According to r2SCAN+rVV10, Ba$_4$PtHg$_3$ (Im-3m, cubic) has a V/N of 33 Å³/atom.